At the DFT-PBE level, a sheet of monoclinic ordered WS1.5Se0.5 [Pm] (2 ML) (remark: doubtful) shows an ionization energy of 4.8 eV.

At the PBE+D3(BJ) level, a sheet of trigonal ordered InSe0.5S0.5 [P-3m1] (2 ML) shows a mean distance to the nearest neighbour of 2.599 Å, a height between the outermost atoms of 13.60 Å and a mean spacing of the layers of 8.406 Å.

According to DFT-PBEsol, carbon replacing boron in AlB2-type B2Hf [P6/mmm] (1 of 16 replaced) has a substitution energy of 2.1 eV.

At the r2SCAN+rVV10 level, the (10-10) surface of Ge3C [P63mc] (6.2 Å film) shows a work function of 4.7 eV.

According to DFT-PBEsol, the (100) surface of BaRhAgAs2 [I-4m2] (4.4 Å film) has a work function of 4.3 eV.

According to DFT (r2SCAN), tetragonal ordered Sn0.125Si0.875 [I-42m] has a calculated widest gap near the Fermi level of 0.659 eV and a calculated gap between filled and empty levels of 0.659 eV.

At the BLYP level, orthorhombic ordered V2CoNiSi1.5Ge0.5 [Fmm2] (remark: doubtful: it includes the strain energy of another functional's geometry) shows an energy of mixing from V2CoNiSi2 and V2CoNiGe2 in the P-4m2 structure of -1.716 meV/atom.

According to DFT (LDA), nitrogen replacing oxygen (site 3 of 6) in trigonal La3O6Y [P3m1] (1 of 18 replaced) (remark: doubtful) has a largest spin moment on one atom of 0.494 μB.

At the DFT-PBEsol level, the (11-20) face of trigonal AlLiS2 [P3m1] (thickness t = 9.4 Å) shows a mean distance to the nearest neighbour of 2.234 Å, a distance between the film's outermost nuclei of 8.498 Å and a shortest distance between two atoms of 2.108 Å.

According to LDA+U, a sheet of rhombohedral Cl2NiO8 [R-3] (2 ML) has a calculated band gap of 3.2 eV.

At the DFT-PBE level, the (1 0 0) face of orthorhombic PtSi2Ti [Pmn21] (thickness t = 8.1 Å) shows a mean distance to the nearest neighbour of 2.515 Å, a distance between the film's outermost nuclei of 6.278 Å and a shortest distance between two atoms of 2.464 Å.

At the DFT-PBE level, a sheet of Hf3S3Se2Te (remark: doubtful: the cell and its end members may not have kept one structure) shows an energy of mixing from HfSTe and HfSSe as such sheets of 0.898 meV/atom.